Simulation summary

ZrCu4Al (F-43m) / r2SCAN / nearest neighbours (Cu–Cu): 2.44 Å / nearest neighbours (Cu–Al): 2.87 Å / nearest neighbours (Zr–Cu): 2.87 Å
YMgSi2 (I41/amd) / r2SCAN / nearest neighbours (Si–Si): 2.28 Å / nearest neighbours (Mg–Si): 2.72 Å / nearest neighbours (Y–Si): 3.04 Å
Nb12SnSb3 (Pmmm) / r2SCAN / nearest neighbours (Nb–Nb): 2.62 Å / nearest neighbours (Nb–Sb): 2.95 Å / nearest neighbours (Nb–Sn): 2.96 Å
CaNi4Cu (F-43m) / r2SCAN / nearest neighbours (Ni–Ni): 2.39 Å / nearest neighbours (Ni–Cu): 2.82 Å / nearest neighbours (Ca–Ni): 2.83 Å